HSE06 on r²SCAN geometries predicts that an O atom (bonded to 1 In, 1 Ga and 2 Zn; 2.57 Å from the defect) at an O vacancy holding one H (charge -1; as H on metal; the missing O was bonded to 3 In and 1 Zn; nearest metals Zn at 2.1 Å, In at 2.3 Å, In at 2.5 Å, In at 2.5 Å and In at 2.8 Å) in underdense amorphous InGaZnO4 of density 5.53 g/cm³ (remark: such values missed their lab check; a learned potential made the glass; it may ionize in a larger cell; metals trap two of the electrons, and in HSE06 such forms are almost never as stable as charge +1) has a ¹⁷O quadrupolar coupling constant C_Q of -2.32 MHz. rev-vdW-DF2//r²SCAN+rVV10 predicts that the reaction N(g) → N(surface) on initially unpassivated rhodium (111) surface with nitrogen adsorbed to an areal density of 12.1 atoms/nm² (0.75 nm² cell) (remark: r2SCAN+rVV10 missed its lab check; a rebuilt layer, which a real surface needn't reach; r2SCAN+rVV10's magnetism here may be an artefact) has a mean energy of reaction for building up this coverage from zero of -4.83 eV. PBEsol ΔSCF on r²SCAN+rVV10 geometries predicts that a C atom (in C6H17HfN2O; bonded to 3 H and N; one of 2 alike) of the adsorbed product of the step O-Hf(NEtMe)3* + H2O → O-Hf(NEtMe)2(OH)* + HNEtMe (earlier: Hf(NEtMe)4 binds at O-H and loses NEtMe as HNEtMe) on hydroxyl-covered monoclinic ZrO2(-111) with a bridging OH density of 4.5 × 10¹⁴ cm⁻² (coverage 0.75 per nm²) (remark: not checked against measurements; the product may have lower forms) has a core-level shift of C 1s, referenced to C bonded to 3 H and N in isolated Hf(NEtMe)4, mean of 4 such atoms of -0.38 eV. r²SCAN+rVV10//rev-vdW-DF2 predicts that the reaction Ti(N(CH3)2)4* → Ti(CH3NCH2)(N(CH3)2)3* + H* on Si-terminated C54-TiSi2(111) precovered with 3.9 N(CH3)2 per nm² (1.82 nm² cell) (remark: the same calculation in rev-vdW-DF2 missed its lab check on clean surfaces' barriers; the search may have missed a lower arrangement of the layer) has an Ea from the adsorbed reactant of 1.67 eV and an apparent activation energy relative to the gas-phase reactant of 1.03 eV. optB88-vdW on rev-vdW-DF2 geometries predicts that an ordered monolayer of the thiol C11H25NS (R-SH → RS* + H*, R = 11-aminoundecyl, H* on a surface anion) on bare (10-10) surface of AlN (3.24 molecules per nm², 1 per cell) (remark: not checked against measurements) has a reaction energy per molecule relative to the uncoated surface and gas-phase molecules (negative = favorable) of -4.34 eV. PBE0-D3(BJ)/SMD//B3LYP-D4 gives the aqueous oxidation of the Si-B bond of SiH2(OH)-BH3⁻ (a cluster model of boron-doped silicon) by H2O2 with NH3 (3 further explicit waters, etchant at 1 mol/L, its parts already together, one-step oxidation) (remark: this method missed its lab check) a Gibbs energy of activation at 25 °C taken as the largest increase from the reactants or any preceding minimum of 100.5 kJ mol⁻¹ and a decadic logarithm of the Eyring–Polanyi rate per bond in s⁻¹ at 25 °C with the pre-formed etchant complex at 1 mol dm⁻³ of -4.8. RPBE//r²SCAN+rVV10 predicts that the reaction Si* + 4 CF3COOH(g) → Si vacancy holding 4 H + Si(CF3COO)4(g) at a top Si atom (originally bonded to 4 O) on amorphous SiO2 with 1.4 free OH per nm² (1.45 nm² cell) (remark: r2SCAN+rVV10 missed its lab check on which materials etch; a state may be metastable; another Si also takes a fifth neighbour, which the equation doesn't show; one patch of a glass that a learned potential made; the site is in a strained three-membered ring; the surface is metastable, as it has a lower form) has an energy of the overall reaction per atom removed of -0.09 eV. HSE06 on r²SCAN geometries gives an O atom (bonded to 2 In and 2 Ga; 2.49 Å from the defect) at an O vacancy holding one H (charge +1; as H on metal; the missing O was bonded to 1 In, 1 Ga and 1 Zn; nearest metals Ga at 1.8 Å, In at 2.1 Å, Zn at 2.3 Å, Ga at 3.1 Å and In at 3.7 Å) in amorphous In-Ga-Zn-O (In:Ga:Zn = 3:2:1) (remark: such values missed their lab check; a learned potential made the glass; the sign means little, as η is near 1) a ¹⁷O quadrupolar coupling constant C_Q of -2.73 MHz.